Computed values

1. rhombohedral LiTa2H6 [R-3m]: r²SCAN volume 7.6 A^3/atom